Calculated properties

## EuCdPb [P6_3mc], (11-20) surface plane, 10.0 Å film
HSEsol results
DOS spin polarization near EF: 56.08 %
max. atomic spin moment ms: 7.001 μB

## Mn2Sn3O8 [C2/m]
HSE06 results
magnetization M: 0.8 μB/atom

## Sr3CoC3PN2 [Pm]
PBEsol results
remark: doubtful: the cell and its end members may not have kept one structure
energy of mixing ΔE_mix (reference states: Sr3CoC3N3 and Sr3CoC3P3, both in space group P63/m): 12.29 meV/atom

## CdZn4S2Te3 [Cm], (010) surface plane, 8.3 Å film
HSE06 results
surface energy per unit area: 0.3 J/m2

## perovskite NaCoF3, (100) surface plane, 11.2 Å film
HSEsol results
remark: not the ground state
calculated E_gap: 4.5 eV

## IrGaAl4 [I4_1/amd]
PET-OMAD-S (machine-learned potential) results
mean atomic volume: 17 Å³/atom

## TiS2 (titanium(IV) sulfide) [I4_1/amd], Sr at the Ti position, 1 in 8
WC results
max. atomic spin moment ms: 0.000 μB

## Mg6NiO8 [Fm-3m]
HSE06 results
bulk modulus K: 156 GPa

## Hf6RhSn2 [P-62m], neutral Sn on the Hf site (13-fold site), 27-atom cell, from the pure elements
r²SCAN results
formation energy E_f: 1.4 eV

## CaP (calcium monophosphide) [P-62m]
BEEF-vdW results
mean atomic volume: 24 Å³/atom

## Ni6BSi2 [P31m], neutral B on the Ni site (12-fold site), 27-atom cell
r²SCAN results
largest host-atom relaxation distance: 0.397 Å

## SnSi8C [R3m], (11-20) surface plane, 7.5 Å film
LDA results
DOS near EF (about ±0.2 eV): 0.260 states/eV per atom

## Ruddlesden-Popper Ba2ZrO4 [I4/mmm], Pb at the Zr position, 1 in 5
TM results
remark: doubtful: it includes the strain energy of another functional's geometry
ΔE_sub: 7.6 eV

## Ba5Ca [P-62m]
LDA results
mean atomic volume: 51 Å³/atom

## HfMoSi [P-62m], (10-10) surface plane, 6.1 Å film
HSEsol results
calculated E_gap: 0.0 eV

## La2Pt2PAsO2 [P4mm]
HSE06 results
DOS near EF (about ±0.4 eV): 0.274 states/eV per atom

## L12 NbRu3, (311) surface plane, 3.5 Å film
r²SCAN results
surface energy per unit area: 3.0 J/m2

## CrSi (chromium monosilicide) [P4/nmm], (001) surface plane, 10.3 Å film
r²SCAN results
electron work function: 3.9 eV
lab value: CrSi (P213): work function 3.47 eV (298 K)

## CuGaSiSe4 [I-4]
r²SCAN+D3(BJ)-ATM results
calculated max. energy gap near EF: 1.951 eV
calculated E_LUMO − E_HOMO: 1.951 eV

## Sc4AuZnGa2 [R-3m], neutral vacant Ga site, 32-atom cell, from the pure elements
HSE06 results
remark: doubtful: it includes the strain energy of another functional's geometry
formation energy E_f: 2.0 eV

## TiPdAu6 [C2/m], Cd substituting for Pd, 1 in 4
PET-MAD-S 1.6 (machine-learned potential) results
ΔE_sub: -0.1 eV

## Au7AgSn2Sb2 [C2/m]
PBEsol results
DOS near EF (about ±0.4 eV): 0.401 states/eV per atom

## Mg2SiO4 [P-3m1], Ru substituting for Mg (site 1 of 2), 1 in 8
MACE-MPA-0 (machine-learned potential) results
ΔE_sub: 6.6 eV

## Ta2Co2AlSb [I-42d], (110) surface plane, 6.1 Å film
r²SCAN+rVV10 results
remark: doubtful: it includes the strain energy of another functional's geometry
surface energy per unit area: 2.8 J/m2

## LaCu2F6 [C2/m], (110) surface plane, 14.7 Å film
PBEsol results
remark: doubtful: this method may have relaxed the cell to another structure than the given one
electron affinity (EA): 5.2 eV

## ZrSn4S2Se8 [Cm], atomically thin sheet, 1 layer
r²SCAN-L results
remark: doubtful: it includes the strain energy of another functional's geometry
formation energy per atom: -0.6 eV/atom

## WPt5 [R32]
PET-MAD-S 1.6 (machine-learned potential) results
lowest zone-center optical phonon frequency (negative if imaginary): 59.80 1/cm

## Zr2Sn3S3Se7 [P1], neutral vacant Se site (site 4 of 7), 30-atom cell
r²SCAN+D3(BJ) results
average nearest-neighbor outward relaxation at the defect site: 0.167 Å
largest host-atom relaxation distance: 0.417 Å

## Ga2Al4N5As [Cm], neutral Al-on-Ga antisite (next to 4 N), 24-atom cell
HSE06 results
DOS near EF (about ±0.4 eV): 0.019 states/eV per atom

## SrMg2Zn9 [C2/m], neutral vacant Zn site (site 2 of 3), 36-atom cell, from the pure elements
r²SCAN+rVV10 results
formation energy E_f: 0.5 eV

## Hf2Nb2CN3 [P4/mmm], neutral Hf vacancy (next to 2 C and 4 N), 32-atom cell
r²SCAN results
DOS near EF (about ±0.4 eV): 0.287 states/eV per atom

## FeIr4Al3 [P4/mmm]
vdW-DF-cx results
DOS near EF (about ±0.4 eV): 0.659 states/eV per atom
DOS spin polarization near EF: -64.03 %
max. atomic spin moment ms: 3.058 μB